compound  system  functional  remark  simultaneous adsorption energy of both reactant molecules (below zero when bound) [eV]  ΣE(isolated products) − ΣE(isolated reactants) [eV]  ΔE_rxn (separated reactants → separated products, best site found) [eV]  ΔE (separated reactants → adsorbed products) [eV]
α-cristobalite SiO2(101) surface with 4.9 single silanols/nm²  etch step (*O)3SiF + HF(g) + MeOH(g) → (*O)2SiF2 + *OH + CH3OH(g) (HF breaking the Si-O back bond, with MeOH as the proton's relay), 1.63 nm² surface cell  RPBE//r2SCAN+rVV10  not checked against measurements  -0.78  0.52  -0.07  0.43